Crystal & Space group & Case & Functional & Remark & Result \\
\hline
isolated neutral F–Rh atom pair & - & lowest potential curve found, separated-atom asymptote set to zero & scalar-relativistic r2SCAN & not checked against measurements & potential energy of interaction with the atoms 1.1 Å apart 28.66 eV; potential energy of interaction with the atoms 1.2 Å apart 15.42 eV; potential energy of interaction with the atoms 1.3 Å apart 7.204 eV; potential energy of interaction with the atoms 1.4 Å apart 2.213 eV; potential energy of interaction with the atoms 1.5 Å apart -0.809 eV; potential energy of interaction with the atoms 1.6 Å apart -2.562 eV \\
RhSi & #62 & rhodium-site nickel & PBEsol & not checked against measurements & formation energy relative to the most stable Ni site in the extreme Rh-rich limit, where a native defect has zero formation energy 1.26 eV; formation energy relative to the most stable Ni site in the extreme Si-rich limit, where a native defect has zero formation energy 0.00 eV; formation energy above that of the most favorable Ni site, for chemical potentials at the middle of their allowed range 0.00 eV \\
reaction Ta(Cp)* + H* → Ta* + CpH* on Si-terminated TaSi2(10-12) & - & - & r2SCAN+rVV10//rev-vdW-DF2 & this method puts whole depositions too far uphill & energy change of the surface reaction, each species adsorbed on its own 2.54 eV \\
amorphous Ga-Zn mixed oxide with a molar Ga-to-Zn ratio of 5:1 & - & nearest metal to an H on metal at an O vacancy holding two H (charge 0) & r²SCAN & such values missed their lab check; a learned potential made the glass & site-averaged magnitude of the ⁷¹Ga NMR quadrupolar coupling C_Q (4 such Ga sites) 17.6 MHz; lowest gallium-71 quadrupolar coupling magnitude C_Q across 4 sites where the atom is gallium 11.1 MHz; ⁷¹Ga QCC magnitude (C_Q), max. of 4 sites where the metal is Ga 26.2 MHz; 1σ width of the distribution of ⁷¹Ga quadrupolar coupling magnitudes C_Q over 4 sites where that atom is gallium 6.5 MHz \\
polar orthorhombic (Pca21) Hf₀.₅Zr₀.₅O₂ with La on 3.12% of the cation sites and F on 1.56% of the anion sites & - & cell and ions relaxed to zero stress, single Zr₁₆Hf₁₅LaO₆₃F SQS cell, single-domain state, 1 along the long axis, 3 along P measured from the fluorite phase & LDA & not checked against measurements & piezoelectric stress constant e33 -1.67 C/m²; piezoelectric stress constant e31 -1.27 C/m²; piezoelectric stress constant e32 -1.50 C/m²; piezoelectric stress constant e15 -0.18 C/m²; piezoelectric stress constant e24 0.76 C/m² \\
gas-phase dissociative ionization e⁻ + AsMe2 → AsMe⁺ + CH3 + 2 e⁻ & - & - & ωB97M-V//ωB97X-D3(BJ) & not checked against measurements & minimum energy thermochemically required for the reaction at 0 K 11.02 eV \\
clean GaAs(001)-β2(2×4) & - & reaction HCl(g) → Cl* + H* (dissociative adsorption) at the two atoms of one dimer (bare As and bare As), top-dimer site, 2.55 nm² simulation cell & r2SCAN+rVV10 & the saddle may be that of another motion & zero-point correction to the activation barrier (from an intermediate) -0.02 eV; ZPE contribution to the saddle-point energy relative to the separated reactants 0.04 eV \\
dissociation of Ti(CH₃CH(CH₃)O)(NH₃)* into Ti(NH₃)* and CH₃CH(CH₃)O* on N/Ti-terminated TiN(100) & - & - & harmonic transition-state theory on optB88-vdW//rev-vdW-DF2 & the same calculation in rev-vdW-DF2 missed its lab check on barriers & lg(k_fwd/s⁻¹) at 200 °C -0.7; lg(k_fwd/s⁻¹) at 300 °C 1.9; lg(k_fwd/s⁻¹) at 400 °C 3.7 \\